Compound; Case; Functional; Remark; Work function [eV]
NbS2 (niobium disulfide); 2D sheet; r²SCAN; -; 5.4
V2S2SeTe; 2D sheet; RPBE; doubtful; 4.8
Nb2Mo2S5Se3; 2D sheet, +3% biaxial strain in its plane; revPBE; -; 5.8
ZrSnTe4; sheet, +1.6% biaxial strain in its plane; PBEsol; -; 5.3
WReO6; 2D sheet, +1.2% biaxial strain in its plane; r²SCAN; doubtful; 5.7
NbTe2; sheet, +2.4% biaxial strain in its plane; PBEsol+SOC; -; 5.1
VS2 (vanadium disulfide); 2D sheet, on the lattice of WS2; LDA; doubtful; 6.3
VSn3S8; 2D sheet; RPBE; doubtful: a missing or small moment may come from starting with too little spin, or none; 5.9
Si (silicon); 2D sheet; PBEsol; -; 4.6
HfZrNbSe6; 2D sheet; PBE; -; 5.1
TaNb2Se6; sheet; PBEsol; -; 5.0
SnZrS2Te2; 2D sheet, -0.75% biaxial strain in its plane; r²SCAN; doubtful; 5.1
AlNbSe2Te2; 2D sheet; PBEsol; -; 4.9
TaWTe4; 2D sheet; r²SCAN; -; 5.0
Sb2TaNbTe8; 2D sheet; HSE06; doubtful: this k-mesh is coarse for a metal; 4.4
TaSnSe4; 2D sheet, -1% biaxial strain in its plane; AM05; -; 5.2
HfZrTaSe6; 2D sheet; PBE; -; 5.0
PdNb2S3Se3; sheet; WC; doubtful; 5.5
TiSnTaSe6; 2D sheet, on the lattice of TiSnTaS6; r²SCAN; -; 5.1
TiSe2 (titanium diselenide); 2D sheet; revPBE; -; 5.2
CoC2N2S2; 2D sheet, +2% biaxial strain in its plane; LDA; -; 4.7
LiF2; 2D sheet; r²SCAN; -; 10.3
Ga2SeTe2; 2D sheet, on the lattice of Sb2SeTe2; PBE; -; 5.4
CoVS2Br2; 2D sheet, +0.75% biaxial strain in its plane; LDA; doubtful; 5.2
TaMoTe4; 2D sheet; HSE06; doubtful: this k-mesh is coarse for a metal; 5.2
Ti2Pt2S4Te3Se; 2D sheet; WC; doubtful; 4.6
AuInS2; 2D sheet, on the lattice of AuInSe2; PBE; doubtful; 4.8
NbMoTe4; 2D sheet; optB88-vdW; -; 5.2
NbZrSnSe6; 2D sheet; LDA; -; 5.7
Zr2HfSnTe8; 2D sheet, -0.8% biaxial strain in its plane; PBEsol; -; 5.1
NiO (nickel oxide); 2D sheet, -2% biaxial strain in its plane; PBE; -; 4.8
TiSSe; 2D sheet, on the lattice of ReSSe; PBEsol; doubtful; 5.1